Calculated properties

MgAuO₂ in P-1
functional: DFT-r2SCAN
formation enthalpy: -1.48 eV atom⁻¹

NbGe2 in I4/mmm
functional: DFT-r2SCAN
Im ε_inter at ħω = 0.5 eV: 13
Im ε_inter at ħω = 0.75 eV: 20
Im ε_inter at ħω = 1 eV: 23
Im ε_inter at ħω = 1.25 eV: 33
Im ε_inter at ħω = 1.5 eV: 34
Im ε_inter at ħω = 2 eV: 23

VZn₃ in P4/mmm
functional: DFT-r2SCAN
closest V–Zn contact distance: 2.68 angstrom
distance between nearest zinc atoms: 2.68 angstrom

YbNiGa₂ in Cmcm
functional: DFT-r2SCAN
electronic DOS at the Fermi energy: 0.90 per eV per atom

Ti₃Nb₃Au₂ in R32
functional: DFT-r2SCAN
Nb quadrupolar coupling constant CQ (absolute value): 93.2 MHz
Nb NQR frequency ν_NQR (highest line): 15.5 MHz

MgMnCo2C in P4/mmm
functional: DFT-r2SCAN
remark: metallic, and in good metals electrons carry most of the heat
K/μ: 1.47
longitudinal elastic wave velocity (vl): 6.47 km/s
S-wave velocity VS: 3.87 km/s
mean sound speed: 4.28 km/s
T_Debye: 561 K
glass limit of κ_lat: 1.5 W/mK

LaMg₄Ag in P-62m
functional: DFT-r2SCAN
V/N: 24.4 Å³ per atom

orthorhombic YbCoO₃
functional: r²SCAN+U
Vzz(Co): -2.58 ×10²¹ V/m²
η of the EFG at Co: 0.24
Co quadrupolar coupling constant CQ (absolute value): 26.2 MHz
Co NQR frequency ν_NQR (highest line): 5.58 MHz

ordered Mg₂PtGe₀.₅Si₀.₅ in P-6m2
functional: DFT-r2SCAN
electronic DOS at the Fermi energy: 0.20 per eV per atom

C₂₂H₂₄N₄O₁₀ in P-1
functional: r²SCAN+rVV10
V/N: 9.1 Å³ per atom

Sr₂Rh₄SnBi₃ in P-4m2
functional: DFT-r2SCAN
plasma frequency ωp: 3.91 eV
Fermi-surface rms average of vF: 5.07 ×10⁵ m/s
product of electrical resistivity ρ and carrier mean free path λ: 16.9 ×10⁻¹⁶ Ω m²
lowest plasma frequency ωp: 2.84 eV
max. plasma freq.: 4.35 eV
ρλ along the most favorable axis: 13.2 ×10⁻¹⁶ Ω m²

ZrNiP2 in P4/nmm
functional: DFT-r2SCAN
plasma frequency ωp: 3.73 eV
Fermi-surface rms average of vF: 5.72 ×10⁵ m/s
product of electrical resistivity ρ and carrier mean free path λ: 21.7 ×10⁻¹⁶ Ω m²
lowest plasma frequency ωp: 2.13 eV
max. plasma freq.: 4.32 eV
ρλ along the most favorable axis: 16.4 ×10⁻¹⁶ Ω m²

CaLaPd₄In₂ in P-6m2
functional: DFT-r2SCAN
shear modulus of elasticity: 29.8 GPa
Young modulus: 79.2 GPa
Poisson's ratio ν: 0.33
theoretical density: 8.10 g/cm³
modulus of hydrostatic compression: 74.8 GPa
universal anisotropy index (5G_V/GR + KV/KR − 6): 0.21

La₂RhIr in Amm2
functional: DFT-r2SCAN
resistivity × MFP, worst axis: 56.7 ×10⁻¹⁶ Ω m²

Zr₂Cu₂Ga in Immm
functional: DFT-r2SCAN
mean Zr Bader volume: 16.1 Å^3
mean Cu Bader volume: 16.8 Å^3
mean Ga Bader volume: 18.3 Å^3

ordered Hf₀.₅Zr₁.₅Ir in Pmc2₁
functional: DFT-r2SCAN
Im ε_inter at ħω = 3 eV: 15
Im ε_inter at ħω = 5 eV: 13

CeAg₃I₈ in R-3m
functional: r²SCAN+rVV10
Vzz(Ag): -2.84 ×10²¹ V/m²
η of the EFG at Ag: 0.06

YZr₂Ir₂In₃ in Amm2, 193Ir Mössbauer spectroscopy
functional: DFT-r2SCAN
δ(Ir) relative to metallic Ir: 1.56 mm/s

YAgAu₆ in C2/m
functional: DFT-r2SCAN
calculated band gap: 0.00 eV

NbW2Mo8 in C2/m
functional: DFT-r2SCAN
V/N: 15.9 Å³ per atom

K₃Ag₂PuBr₉ in C2/m
functional: r²SCAN+U
V/N: 33.4 Å³ per atom

Y₃Pd₂Ga₄ in C2/m
functional: DFT-r2SCAN
spectral width of the indefinite-permittivity range: 0.00 eV
average imaginary part of the interband relative permittivity (800–2500 nm): 38

AcInO₃ in Pnma
functional: r²SCAN shifted to the HSE06 gap
n (E ∥ a, λ = 589 nm): 2.07
refractive index at 589 nm for light polarized along b: 2.06
c-axis refractive index at 589 nm: 2.08

RbMnPuSe3 in P21/m
functional: r²SCAN+rVV10
hole effective mass along b: 0.45 m_e